Simulation summary

| Crystal | Space group | System | Theory | Remark | Result |
|---|---|---|---|---|---|
| α-cristobalite SiO2(101) surface with 2.4 OSi(CH3)3 and 2.4 OH groups per nm² | - | Si atom (in a molecule with no bond to the surface; bonded to 3 O and C) of intact adsorbed SiPh(OMe)3, adsorbed at a surface density of 0.61 × 10¹⁴ per cm² | PBEsol ΔSCF on r2SCAN+rVV10 geometries | its lab check passed, but had no case like this; one of several forms of this termination | binding energy E_b of the silicon 2p3/2 level with respect to the vacuum level of the surface without adsorbates (calibrated to one measured line) 106.83 eV; Si 2p3/2 chemical shift referenced to the substrate's own Si 2p3/2 line -0.75 eV |
| ordered Hf0.5Zr0.5O2 | Pc | (Ti_Hf–C_O) defect complex, polar orthorhombic phase, Hf and Zr in alternate (001) planes, charge +1, spin 1/2, on the O site with 2 Hf and 1 Zr at a mean 2.11 Å, about C1 symmetry, nucleus: O with 2 Hf at 2.12 to 2.24 Å and 2 Zr at 2.15 to 2.24 Å, 4.75 Å from the atom with the most spin | r2SCAN on HSE06 geometries | this charge is never the stable one; in a test radical the isotropic part was over 25% off the all-electron value | isotropic ¹⁷O hyperfine constant A_iso -8.48 MHz; ¹⁷O anisotropic hfi parameter (A∥ − a)/2 -1.48 MHz |
| CH3CH(CH3)OH* → CH3CH(CH2)OH* + H* on Rh(111) at an hfac precoverage of 1.3 nm⁻² | - | 1.57 nm² cell, hfac: hexafluoroacetylacetonate | RPBE//rev-vdW-DF2 | - | reaction barrier measured from the adsorbed reactant 0.78 eV |
| a free-standing (010) film of 6 cation layers cut from polar orthorhombic (Pca21) HfO2 | - | polar axis c, with 2 HF taken up on each face per 26 Å² cell | r2SCAN+rVV10 | not checked against measurements; the bare film is only metastable | total-energy change on adsorption per HF added to the pristine slab (negative if stabilizing) -2.630 eV |